Relaxed structures from a DFT study of the reaction Ge-O-H* + Ti(OMe)4 → Ge-O-Ti(OMe)3* + MeOH (next cycle's ligand exchange; following O-H* + GeCl4 → O-GeCl3* + HCl and then O-GeCl3* + H2O → O-GeCl2(OH)* + HCl and then O-GeCl2(OH)* + H2O → O-GeCl(OH)2* + HCl and then O-GeCl(OH)2* + H2O → O-Ge(OH)3* + HCl; the grafted Ge is bonded to one O of the surface) on α-cristobalite SiO2(101) with 4.9 single silanols per nm²

They can include metastable forms, forms that only their symmetry keeps from distorting, and reference structures, such as a clean host or a free molecule. Many lattices were held, and may come from another functional. Learned potentials proposed many of the starting structures, and made any amorphous part.

A slab (3 C, 1 Ge, 26 H, 70 O, 32 Si and 1 Ti atoms), relaxed in r2SCAN+rVV10 with the first 40 atoms held:
133
Lattice="12.8567 0 0 -2.0524 12.6918 0 0 0 27.5" pbc="T T F"
H 7.08 2.814 6
H 3.353 5.987 6
H -0.375 9.16 6
H 8.755 12.333 6
H 1.73 0.184 6.474
H 10.859 3.357 6.474
H 7.132 6.53 6.474
H 3.405 9.703 6.474
O 5.86 1.102 7.332
O 2.133 4.275 7.332
O 11.262 7.448 7.332
O 7.535 10.621 7.332
Si 6.589 2.542 7.355
Si 2.862 5.715 7.355
Si -0.866 8.888 7.355
Si 8.264 12.061 7.355
Si 2.254 0.294 7.843
O 9.266 0.518 7.774
Si 11.383 3.467 7.843
O 5.539 3.691 7.774
Si 7.656 6.64 7.843
O 1.812 6.864 7.774
Si 3.929 9.813 7.843
O 10.942 10.037 7.774
O 0 2.816 7.898
O 9.129 5.989 7.898
O 5.402 9.162 7.898
O 1.675 12.335 7.898
Si 5.232 0.017 8.345
O 2.383 1.84 8.29
Si 1.505 3.19 8.345
O 11.512 5.013 8.29
Si 10.634 6.363 8.345
O 7.785 8.186 8.29
Si 6.907 9.536 8.345
O 4.058 11.358 8.29
O 7.806 2.577 8.414
O 4.078 5.75 8.414
O 0.351 8.923 8.414
O 9.48 12.096 8.414
Si 10.774 11.237 8.846
Si 9.108 1.72 8.853
O 10.409 2.677 8.866
Si 5.376 4.893 8.85
O 6.681 5.846 8.867
Si 1.65 8.067 8.851
O 2.957 9.019 8.868
O -0.773 12.185 8.87
O 5.257 0.641 9.835
O 1.535 3.821 9.83
O 10.688 6.995 9.827
O 6.93 10.171 9.831
O 5.164 4.318 10.344
O 10.518 10.64 10.324
O 8.941 1.144 10.354
O 1.447 7.509 10.353
O 9.281 5.291 11.242
Si 4.659 0.348 11.304
O 0.207 2.074 11.263
Si 0.932 3.521 11.295
Si 10.073 6.702 11.283
O 5.629 8.427 11.285
Si 6.35 9.872 11.304
O 1.875 11.594 11.271
O 3.617 1.51 11.709
O -0.123 4.682 11.679
O 9.043 7.887 11.659
O 5.296 11.024 11.719
Si -1.735 10.784 11.816
Si 9.477 1.323 11.875
Si 5.721 4.464 11.856
Si 1.996 7.648 11.868
O -0.265 10.12 11.854
O 7.201 3.833 11.973
O 3.477 7.017 11.983
O 10.949 0.69 12.064
O -1.589 12.33 12.245
O 9.582 2.877 12.302
Si 8.72 4.239 12.345
O 5.836 6.011 12.316
Si 1.22 10.551 12.325
O 5.859 0.378 12.389
Si 12.497 1.026 12.369
O 2.12 3.553 12.39
O 11.246 6.695 12.394
Si 5.002 7.399 12.369
O 2.1 9.192 12.354
O 7.55 9.92 12.387
O 8.45 0.522 12.83
Si 3.422 2.689 12.81
O 4.725 3.651 12.833
Si -0.288 5.846 12.798
O 0.996 6.825 12.831
Si 8.846 9.037 12.779
O 10.154 9.985 12.842
Si 5.128 12.226 12.788
O 8.908 4.851 13.839
O 5.139 8.106 13.823
O 1.141 11.262 13.765
O -0.202 1.645 13.862
H 8.687 5.776 14
H 0.691 1.871 14.156
H 3.311 5.477 14.214
O 8.604 8.331 14.228
H -0.937 8.617 14.183
O 3.084 2.11 14.281
O -0.422 5.243 14.295
O 4.903 11.66 14.301
H 4.751 10.716 14.437
H 11.711 4.627 14.451
H 4.483 7.782 14.495
H 7.697 8.386 14.554
H 3.744 1.538 14.729
H 5.608 0.055 15.187
C 3.068 5.756 15.244
C -0.897 8.45 15.262
H 2.038 5.443 15.442
O 3.209 7.167 15.394
Ge 1.739 11.429 15.402
O 4.702 0.242 15.499
H 11.391 7.547 15.501
O 0.44 8.287 15.664
H -1.336 9.31 15.776
O 2.724 10.069 15.842
H 3.748 5.24 15.928
H -0.392 11.976 16.025
Ti 2.096 8.371 16.23
O 0.349 11.539 16.46
O 2.092 8.07 17.991
H 0.204 7.898 18.816
C 1.236 8.125 19.107
H 1.265 9.124 19.554
H 1.564 7.393 19.85

A slab (3 C, 1 Ge, 26 H, 70 O, 32 Si and 1 Ti atoms), relaxed in r2SCAN+rVV10 with the first 40 atoms held:
133
Lattice="12.8567 0 0 -2.0524 12.6918 0 0 0 27.5" pbc="T T F"
H 7.08 2.814 6
H 3.353 5.987 6
H -0.375 9.16 6
H 8.755 12.333 6
H 1.73 0.184 6.474
H 10.859 3.357 6.474
H 7.132 6.53 6.474
H 3.405 9.703 6.474
O 5.86 1.102 7.332
O 2.133 4.275 7.332
O 11.262 7.448 7.332
O 7.535 10.621 7.332
Si 6.589 2.542 7.355
Si 2.862 5.715 7.355
Si -0.866 8.888 7.355
Si 8.264 12.061 7.355
Si 2.254 0.294 7.843
O 9.266 0.518 7.774
Si 11.383 3.467 7.843
O 5.539 3.691 7.774
Si 7.656 6.64 7.843
O 1.812 6.864 7.774
Si 3.929 9.813 7.843
O 10.942 10.037 7.774
O 0 2.816 7.898
O 9.129 5.989 7.898
O 5.402 9.162 7.898
O 1.675 12.335 7.898
Si 5.232 0.017 8.345
O 2.383 1.84 8.29
Si 1.505 3.19 8.345
O 11.512 5.013 8.29
Si 10.634 6.363 8.345
O 7.785 8.186 8.29
Si 6.907 9.536 8.345
O 4.058 11.358 8.29
O 7.806 2.577 8.414
O 4.078 5.75 8.414
O 0.351 8.923 8.414
O 9.48 12.096 8.414
Si 10.775 11.239 8.844
Si 9.108 1.719 8.852
O 10.409 2.677 8.866
Si 5.377 4.892 8.853
O 6.681 5.847 8.866
Si 1.648 8.066 8.853
O 2.955 9.017 8.869
O -0.771 12.186 8.869
O 5.249 0.627 9.841
O 1.569 3.833 9.821
O 10.664 6.997 9.83
O 6.933 10.161 9.836
O 8.944 1.13 10.347
O 5.183 4.312 10.347
O 10.518 10.664 10.327
O 1.422 7.502 10.35
O 0.21 2.062 11.186
O 9.274 5.289 11.248
Si 4.673 0.343 11.321
Si 0.938 3.505 11.263
Si 10.045 6.711 11.29
O 5.59 8.44 11.284
Si 6.35 9.867 11.311
O 1.911 11.579 11.334
O -0.135 4.654 11.63
O 3.618 1.499 11.717
O 9.029 7.898 11.686
O 5.311 11.04 11.717
O -0.264 10.136 11.838
Si -1.729 10.81 11.815
Si 9.489 1.325 11.862
Si 5.713 4.475 11.87
Si 1.964 7.615 11.87
O 7.19 3.848 12.034
O 3.447 6.99 11.966
O 10.967 0.707 12.057
Si 12.517 1.048 12.331
O 9.594 2.884 12.258
O 5.811 6.025 12.313
O -1.563 12.357 12.252
O 5.886 0.41 12.39
O 2.097 3.532 12.389
Si 8.719 4.24 12.357
O 11.238 6.694 12.385
Si 4.964 7.404 12.36
O 2.065 9.151 12.379
O 7.538 9.897 12.404
Si 1.216 10.528 12.353
O 8.474 0.527 12.834
Si 3.412 2.683 12.809
O 4.7 3.661 12.832
Si -0.326 5.799 12.758
O 0.969 6.767 12.827
Si 8.862 9.058 12.81
O 10.149 10.034 12.835
Si 5.144 12.238 12.786
O -0.137 1.761 13.787
O 8.817 4.889 13.843
O 5.069 8.117 13.811
O 1.102 11.196 13.811
H -0.875 8.571 14.099
H 0.749 1.678 14.171
H 9.702 5.047 14.195
O -0.631 5.098 14.198
H 3.191 5.441 14.173
O 3.078 2.102 14.283
H -0.44 4.152 14.253
O 8.751 8.453 14.306
O 4.882 11.667 14.292
H 4.886 10.713 14.442
H 4.437 7.767 14.486
H 8.006 7.869 14.486
H 3.733 1.516 14.716
H 5.614 0.02 15.207
C 3.047 5.687 15.228
C -0.89 8.474 15.187
O 3.164 7.093 15.405
Ge 1.752 11.383 15.416
O 4.705 0.204 15.515
H 2.053 5.337 15.527
H 11.351 7.613 15.458
H -1.316 9.383 15.622
O 0.423 8.288 15.662
H 3.807 5.174 15.826
O 2.741 10.011 15.825
Ti 2.081 8.33 16.224
O 0.348 11.55 16.453
H 0.505 12.203 17.145
O 2.064 8.053 17.994
H 0.172 7.86 18.803
C 1.191 8.142 19.092
H 1.175 9.166 19.482
H 1.533 7.47 19.885

A slab (3 C, 1 Ge, 26 H, 70 O, 32 Si and 1 Ti atoms), relaxed in r2SCAN+rVV10 with the first 40 atoms held:
133
Lattice="12.8567 0 0 -2.0524 12.6918 0 0 0 27.5" pbc="T T F"
H 7.08 2.814 6
H 3.353 5.987 6
H -0.375 9.16 6
H 8.755 12.333 6
H 1.73 0.184 6.474
H 10.859 3.357 6.474
H 7.132 6.53 6.474
H 3.405 9.703 6.474
O 5.86 1.102 7.332
O 2.133 4.275 7.332
O 11.262 7.448 7.332
O 7.535 10.621 7.332
Si 6.589 2.542 7.355
Si 2.862 5.715 7.355
Si -0.866 8.888 7.355
Si 8.264 12.061 7.355
Si 2.254 0.294 7.843
O 9.266 0.518 7.774
Si 11.383 3.467 7.843
O 5.539 3.691 7.774
Si 7.656 6.64 7.843
O 1.812 6.864 7.774
Si 3.929 9.813 7.843
O 10.942 10.037 7.774
O 0 2.816 7.898
O 9.129 5.989 7.898
O 5.402 9.162 7.898
O 1.675 12.335 7.898
Si 5.232 0.017 8.345
O 2.383 1.84 8.29
Si 1.505 3.19 8.345
O 11.512 5.013 8.29
Si 10.634 6.363 8.345
O 7.785 8.186 8.29
Si 6.907 9.536 8.345
O 4.058 11.358 8.29
O 7.806 2.577 8.414
O 4.078 5.75 8.414
O 0.351 8.923 8.414
O 9.48 12.096 8.414
Si 10.775 11.239 8.844
Si 9.108 1.719 8.851
O 10.409 2.676 8.866
Si 5.378 4.893 8.853
O 6.682 5.847 8.866
Si 1.647 8.066 8.852
O 2.955 9.017 8.869
O -0.771 12.186 8.869
O 5.246 0.627 9.842
O 1.569 3.83 9.823
O 10.664 6.999 9.828
O 6.94 10.16 9.835
O 8.938 1.133 10.348
O 10.518 10.663 10.327
O 5.184 4.323 10.352
O 1.42 7.504 10.351
O 0.204 2.066 11.191
O 9.272 5.286 11.239
Si 4.667 0.348 11.322
Si 0.936 3.507 11.265
Si 10.039 6.71 11.284
O 5.579 8.441 11.267
Si 6.347 9.864 11.305
O 1.896 11.587 11.334
O -0.135 4.661 11.624
O 3.622 1.512 11.72
O 9.018 7.894 11.676
O 5.311 11.042 11.7
O -0.273 10.135 11.848
Si -1.738 10.81 11.818
Si 9.482 1.325 11.863
Si 5.708 4.491 11.877
Si 1.956 7.621 11.872
O 7.184 3.865 12.049
O 3.437 6.993 11.978
O 10.961 0.709 12.054
Si 12.51 1.049 12.334
O 9.583 2.884 12.265
O 5.805 6.041 12.326
O -1.571 12.358 12.253
O 5.881 0.407 12.391
O 2.092 3.536 12.395
Si 8.718 4.246 12.358
O 11.227 6.696 12.383
Si 4.954 7.419 12.358
O 2.059 9.158 12.378
O 7.525 9.885 12.409
Si 1.208 10.534 12.355
O 8.469 0.523 12.832
Si 3.411 2.693 12.814
O 4.695 3.678 12.838
Si -0.336 5.803 12.754
O 0.956 6.776 12.827
Si 8.855 9.05 12.806
O 10.133 10.036 12.831
Si 5.14 12.233 12.777
O -0.149 1.759 13.791
O 8.836 4.908 13.838
O 5.06 8.16 13.796
O 1.102 11.205 13.812
H 0.723 1.648 14.197
H 9.727 5.031 14.189
O -0.645 5.098 14.19
H -0.978 8.527 14.191
O 3.087 2.111 14.289
H -0.427 4.158 14.258
O 8.758 8.429 14.297
O 4.872 11.64 14.274
H 2.487 5.466 14.436
H 8.094 7.748 14.444
H 4.951 10.688 14.415
H 4.413 7.845 14.472
H 3.744 1.529 14.722
H 4.187 5.421 14.964
C 3.178 5.748 15.235
H 3.568 12.681 15.207
C -0.957 8.391 15.275
O 3.176 7.159 15.412
Ge 1.72 11.41 15.424
O 4.719 0.202 15.518
H 11.326 7.497 15.534
O 0.373 8.243 15.711
H -1.407 9.267 15.75
O 2.672 10.028 15.895
H 2.884 5.244 16.162
Ti 2.042 8.331 16.249
O 0.273 11.64 16.384
H 0.472 12.018 17.247
O 2.148 7.948 18
H 3.871 6.924 18.518
C 3.075 7.529 18.969
H 3.53 8.396 19.459
H 2.562 6.927 19.726

A slab (3 C, 1 Ge, 26 H, 70 O, 32 Si and 1 Ti atoms), relaxed in r2SCAN+rVV10 with the first 40 atoms held:
133
Lattice="12.8567 0 0 -2.0524 12.6918 0 0 0 27.5" pbc="T T F"
H 7.08 2.814 6
H 3.353 5.987 6
H -0.375 9.16 6
H 8.755 12.333 6
H 1.73 0.184 6.474
H 10.859 3.357 6.474
H 7.132 6.53 6.474
H 3.405 9.703 6.474
O 5.86 1.102 7.332
O 2.133 4.275 7.332
O 11.262 7.448 7.332
O 7.535 10.621 7.332
Si 6.589 2.542 7.355
Si 2.862 5.715 7.355
Si -0.866 8.888 7.355
Si 8.264 12.061 7.355
Si 2.254 0.294 7.843
O 9.266 0.518 7.774
Si 11.383 3.467 7.843
O 5.539 3.691 7.774
Si 7.656 6.64 7.843
O 1.812 6.864 7.774
Si 3.929 9.813 7.843
O 10.942 10.037 7.774
O 0 2.816 7.898
O 9.129 5.989 7.898
O 5.402 9.162 7.898
O 1.675 12.335 7.898
Si 5.232 0.017 8.345
O 2.383 1.84 8.29
Si 1.505 3.19 8.345
O 11.512 5.013 8.29
Si 10.634 6.363 8.345
O 7.785 8.186 8.29
Si 6.907 9.536 8.345
O 4.058 11.358 8.29
O 7.806 2.577 8.414
O 4.078 5.75 8.414
O 0.351 8.923 8.414
O 9.48 12.096 8.414
Si 9.104 1.718 8.847
Si 10.776 11.238 8.847
O 10.409 2.673 8.867
Si 5.38 4.893 8.852
O 6.682 5.85 8.866
Si 1.65 8.065 8.853
O 2.954 9.019 8.868
O -0.773 12.19 8.869
O 5.255 0.646 9.834
O 1.555 3.809 9.836
O 10.655 7.006 9.827
O 6.938 10.177 9.823
O 8.899 1.121 10.33
O 1.448 7.489 10.35
O 10.544 10.653 10.333
O 5.199 4.323 10.353
Si 4.652 0.378 11.307
O 0.152 2.121 11.275
Si 0.929 3.537 11.294
O 9.306 5.296 11.274
Si 10.043 6.735 11.294
O 5.535 8.495 11.265
Si 6.321 9.911 11.285
O 1.844 11.637 11.284
O -0.099 4.732 11.644
O 3.615 1.56 11.687
O 9.005 7.908 11.683
O 5.3 11.099 11.666
Si 9.457 1.303 11.837
Si -1.74 10.816 11.834
Si 5.739 4.507 11.871
Si 1.987 7.654 11.868
O -0.27 10.155 11.927
O 10.922 0.637 11.985
O 7.21 3.872 12.049
O 3.463 7.025 12.022
O 9.604 2.862 12.227
Si 12.447 1.044 12.345
O 5.848 6.064 12.289
O 2.105 9.207 12.304
Si 1.237 10.571 12.342
O -1.597 12.369 12.259
O 5.838 0.414 12.405
O 2.093 3.551 12.42
Si 8.75 4.229 12.367
O 11.244 6.768 12.381
Si 4.993 7.429 12.365
O 7.51 9.93 12.379
O 8.437 0.544 12.833
Si 3.437 2.731 12.795
O 4.714 3.711 12.836
Si -0.318 5.88 12.762
O 0.97 6.856 12.846
Si 8.82 9.078 12.793
O 10.121 10.036 12.842
Si 5.104 12.243 12.795
O -0.244 1.725 13.814
O 1.268 11.219 13.802
O 8.878 4.839 13.864
O 5.22 8.028 13.86
H 4.924 8.926 14.059
H 9.768 5.006 14.198
O -0.668 5.203 14.203
O 4.903 11.515 14.226
O 3.316 2.106 14.298
O 8.638 8.492 14.294
H -0.619 8.702 14.252
H -0.32 4.318 14.364
H 12.399 1.088 14.533
H 7.811 8.026 14.468
H 2.467 1.734 14.575
H 4.287 11.973 14.835
H 10.066 0.253 14.9
H 8.213 11.188 15.057
H 4.666 0.976 15.169
H 10.818 8.188 15.192
C -1.041 8.627 15.258
Ge 1.472 11.749 15.448
O 9.909 12.323 15.418
C 8.497 12.155 15.482
O 4.912 0.122 15.572
O -1.117 9.913 15.837
H -0.4 7.984 15.873
O -0.022 12.565 15.864
Ti -1.529 11.578 16.291
H 1.179 9.742 16.449
O 1.876 10.408 16.492
H 8.152 12.212 16.519
O -1.856 11.612 18.044
H -1.501 9.87 19.096
C -1.629 10.946 19.261
H -0.731 11.342 19.743
H 10.371 11.103 19.923

A slab (3 C, 1 Ge, 26 H, 70 O, 32 Si and 1 Ti atoms), relaxed in r2SCAN+rVV10 with the first 40 atoms held:
133
Lattice="12.8567 0 0 -2.0524 12.6918 0 0 0 27.5" pbc="T T F"
H 7.08 2.814 6
H 3.353 5.987 6
H -0.375 9.16 6
H 8.755 12.333 6
H 1.73 0.184 6.474
H 10.859 3.357 6.474
H 7.132 6.53 6.474
H 3.405 9.703 6.474
O 5.86 1.102 7.332
O 2.133 4.275 7.332
O 11.262 7.448 7.332
O 7.535 10.621 7.332
Si 6.589 2.542 7.355
Si 2.862 5.715 7.355
Si -0.866 8.888 7.355
Si 8.264 12.061 7.355
Si 2.254 0.294 7.843
O 9.266 0.518 7.774
Si 11.383 3.467 7.843
O 5.539 3.691 7.774
Si 7.656 6.64 7.843
O 1.812 6.864 7.774
Si 3.929 9.813 7.843
O 10.942 10.037 7.774
O 0 2.816 7.898
O 9.129 5.989 7.898
O 5.402 9.162 7.898
O 1.675 12.335 7.898
Si 5.232 0.017 8.345
O 2.383 1.84 8.29
Si 1.505 3.19 8.345
O 11.512 5.013 8.29
Si 10.634 6.363 8.345
O 7.785 8.186 8.29
Si 6.907 9.536 8.345
O 4.058 11.358 8.29
O 7.806 2.577 8.414
O 4.078 5.75 8.414
O 0.351 8.923 8.414
O 9.48 12.096 8.414
Si 9.103 1.719 8.846
Si 10.777 11.239 8.846
O 10.41 2.67 8.868
Si 5.38 4.895 8.855
O 6.683 5.849 8.865
Si 1.646 8.065 8.852
O 2.955 9.015 8.869
O -0.773 12.191 8.869
O 5.253 0.639 9.838
O 1.569 3.789 9.845
O 10.662 7 9.828
O 6.96 10.156 9.833
O 8.882 1.128 10.331
O 1.409 7.487 10.341
O 10.54 10.668 10.335
O 5.199 4.347 10.363
O 9.301 5.262 11.238
O 5.563 8.437 11.243
Si 4.653 0.354 11.309
O 0.161 2.095 11.277
Si 0.947 3.51 11.304
Si 10.039 6.701 11.283
Si 6.337 9.855 11.286
O 1.843 11.615 11.275
O -0.094 4.697 11.64
O 5.301 11.042 11.643
O 3.635 1.54 11.715
O 8.997 7.87 11.673
Si 9.443 1.294 11.837
Si 11.106 10.808 11.841
Si 5.718 4.526 11.889
Si 1.953 7.637 11.858
O -0.282 10.152 11.924
O 10.912 0.633 11.957
O 3.426 6.986 11.961
O 7.192 3.895 12.068
Si 12.43 1.029 12.338
O 9.574 2.847 12.255
O 2.084 9.185 12.303
Si 1.228 10.557 12.342
O -1.623 12.354 12.306
O 5.854 0.365 12.398
O 2.089 3.511 12.45
Si 8.739 4.229 12.361
O 5.806 6.075 12.351
O 11.226 6.71 12.383
Si 4.93 7.439 12.355
O 7.496 9.866 12.411
O 8.44 0.503 12.826
Si 3.439 2.7 12.836
O 4.695 3.718 12.839
Si -0.325 5.838 12.762
O 0.949 6.831 12.841
Si 8.827 9.027 12.799
O 10.102 10.019 12.827
Si 5.121 12.197 12.754
O 12.543 1.756 13.799
O 8.897 4.883 13.84
O 4.988 8.221 13.775
O 1.264 11.214 13.794
H 9.798 4.996 14.171
O -0.649 5.132 14.197
O 4.898 11.527 14.227
O 3.248 2.09 14.325
H -0.351 4.218 14.294
O 8.726 8.409 14.291
H -1.206 8.503 14.262
H 5.027 10.57 14.292
H 3.339 5.747 14.398
H 8.088 7.702 14.433
H 4.263 8.01 14.422
H 12.434 1.195 14.572
H 4.027 1.63 14.707
H 3.672 12.532 15.159
O 2.961 7.546 15.347
C -1.217 8.298 15.335
C 2.95 6.118 15.352
Ge 1.574 11.706 15.442
O 4.889 0.239 15.473
H 1.929 5.735 15.465
H 11.102 7.363 15.513
H 2.135 0.66 15.622
O 0.103 8.179 15.808
H 11.124 9.115 15.847
O 0.125 12.477 16.042
H 3.574 5.738 16.167
O 2.049 10.298 16.331
Ti 1.732 8.494 16.377
O 1.858 7.883 18.051
H 0.056 7.196 18.795
C 1.095 7.351 19.105
H 1.518 6.391 19.418
H 1.114 8.038 19.957
